Computed values

| Compound | System | Functional | Remark | Result |
|---|---|---|---|---|
| Cl diffusion along the Σ5 (001) twist GB in fcc Rh | - | RPBE | the same calculation in r2SCAN missed its lab check; may depend on the cell's width | migration activation energy Em of interstitial(cy) Cl parallel to [310] 1.16 eV; migration activation energy Em of interstitial(cy) Cl parallel to [-130] 1.16 eV |
| Cl transport along the symmetric Σ13 (510)[001] tilt grain boundary in bcc Mo | - | DFT (r2SCAN) | this method missed its lab check | migration activation energy Em of interstitial(cy) Cl parallel to [001] 1.08 eV |
| lateral Cl transport along the coincidence interface of the (111) face of Rh with the Si-terminated (111) face of 3C-SiC | near-coincidence 4:3 cell, rotated through 30°, SiC layer under 0.7% and 0.7% in-plane strain | DFT (r2SCAN) | this method missed its lab check; an idealized interface; may depend on the cell's width | migration activation energy Em of interstitial(cy) Cl parallel to [-101] 1.35 eV; migration activation energy Em of interstitial(cy) Cl parallel to [1-21] 1.35 eV |